Computed values

[r²SCAN] BiErO6Sr2 (No. 14): energy of formation = -2.70 eV/atom
[r²SCAN] Ag2InZr (No. 225) (remark: metallic, and in good metals electrons carry most of the heat): bulk over shear modulus = 4.01, longitudinal sound speed = 4.11 km/s, transverse sound speed = 1.78 km/s, mean sound speed = 2.01 km/s, Debye temperature = 223 K, minimum lattice thermal conductivity = 0.59 W/(m K)
[r²SCAN] Cs2HfO12U3 (No. 166): nearest neighbours (U–O) = 2.00 Å, nearest neighbours (Hf–O) = 2.07 Å, nearest neighbours (Cs–O) = 3.41 Å
[r²SCAN] FeNb (No. 166): volume = 14.8 Å³/atom
[r²SCAN] Mg7Au2In (I4/mmm): nearest neighbours (Mg–Au) = 2.71 Å, nearest neighbours (Mg–In) = 3.11 Å, nearest neighbours (Mg–Mg) = 3.11 Å
[r²SCAN+rVV10] C7H18N2O6 (No. 4): mean Bader basin volume (C) = 7.4 Å³, mean Bader basin volume (H) = 4.5 Å³, mean Bader basin volume (O) = 18.2 Å³, mean Bader basin volume (N) = 9.5 Å³
[r²SCAN] Al2SnZn2 (No. 139): field gradient Vzz (Zn) = -3.93 ×10²¹ V/m², field gradient's asymmetry (Zn) = 0.00, quadrupole coupling size (Zn) = 11.6 MHz, highest NQR line (Zn) = 3.48 MHz, field gradient Vzz (Al) = 0.72 ×10²¹ V/m², field gradient's asymmetry (Al) = 0.00
[r²SCAN] Y2Ni4Ge3Sb (P-4m2): width of hyperbolic range = 0.00 eV, mean interband ε2 from 800 to 2500 nm = 27